Computed values

BaTa2As2O11 (R-3m), +1.2% biaxial strain in the (11-20) plane / PET-MAD-S 1.6 (machine-learned potential) / energy relative to the unstrained cell: 2.058 meV/atom / mean in-plane stress, positive in tension: 1.727 GPa
Mn₂FeGa (F4̄3m), -3% biaxial strain in the (001) plane, other dimensions held / PET-OMat-S (machine-learned potential) / energy relative to the unstrained cell: 22.44 meV/atom / mean in-plane stress, positive in tension: -11.22 GPa
Ca₄N₂ClI (R3̄m), -2.4% biaxial strain in the (11-20) plane / r2SCAN / energy relative to the unstrained cell: 10.07 meV/atom / mean in-plane stress, positive in tension: -3.357 GPa
zinc peroxide (Pa3̄), -4.5% biaxial strain in the (001) plane / AM05 / energy relative to the unstrained cell: 37.64 meV/atom / mean in-plane stress, positive in tension: -14.94 GPa
3R-molybdenum disulfide, +3.6% shear strain between [1-100] and [0001] / LDA / energy relative to the unstrained cell: 1.745 meV/atom / shear stress: 0.965 GPa
CdHgZn₂Se₄ (Cm), +2% uniaxial strain along [100] / PBEsol / energy relative to the unstrained cell: 1.742 meV/atom / uniaxial stress, positive in tension: 1.115 GPa
tantalum phosphide (I4₁md), -2.4% uniaxial strain along [001] / r2SCAN / energy relative to the unstrained cell: 6.916 meV/atom / uniaxial stress, positive in tension: -5.834 GPa
Ga₄P₂AsSb (P3m1), +1% uniaxial strain along [1-100] / PBEsol / energy relative to the unstrained cell: 0.492 meV/atom / uniaxial stress, positive in tension: 0.889 GPa
AlBN₂ (Cm), -0.5% biaxial strain in the (010) plane / LDA / energy relative to the unstrained cell: 0.620 meV/atom / mean in-plane stress, positive in tension: -2.380 GPa
wolframite-type ScTaO4 (P2/c), +2% uniaxial strain along [100] / PBEsol / energy relative to the unstrained cell: 2.296 meV/atom / uniaxial stress, positive in tension: 3.268 GPa
SnSi6C (Pm), -2.25% biaxial strain in the (100) plane / HISS / energy relative to the unstrained cell: 13.83 meV/atom / mean in-plane stress, positive in tension: -5.955 GPa
SnGe₃ (R3̄m), +3% uniaxial strain along [11-20], other dimensions held / SevenNet-l3i5 (machine-learned potential) / energy relative to the unstrained cell: 5.634 meV/atom / uniaxial stress, positive in tension: 2.238 GPa
Ag₄S₃O₃ (P1), +1% biaxial strain in the (100) plane / r2SCAN / energy relative to the unstrained cell: 0.784 meV/atom / mean in-plane stress, positive in tension: 0.754 GPa
Hg₂Zn₃Se₄Te (R3m), +1% biaxial strain in the (0001) plane, other dimensions held / PBEsol / energy relative to the unstrained cell: 1.960 meV/atom / mean in-plane stress, positive in tension: 1.183 GPa
Ga₃B₄P₇ (I4̄m2), -3% biaxial strain in the (100) plane / MACE-MPA-0 (machine-learned potential) / energy relative to the unstrained cell: 18.44 meV/atom / mean in-plane stress, positive in tension: -6.710 GPa
SnGe (P-6m2), -3% uniaxial strain along [0001], other dimensions held / GFN1-xTB (tight binding) / energy relative to the unstrained cell: 9.426 meV/atom / uniaxial stress, positive in tension: -3.626 GPa